DFT results

With r2SCAN+rVV10, we obtain for MoRe2As7 (space group Cmce) a net magnetization of 0.0 μB per atom.

Calculations on V3MgO8 (space group P21/c) with r2SCAN+U (remark: the magnetic order is undecided) yield a net magnetization of 0.1 μB per atom.

With r2SCAN+U, we obtain for gamma-Fe2SiO4 (space group Fd-3m) (remark: the magnetic order is undecided) a net magnetization of 0.0 μB per atom.

With r2SCAN+rVV10, we obtain for Hg3Ge17 (space group Fd-3m) a net magnetization of 0.0 μB per atom.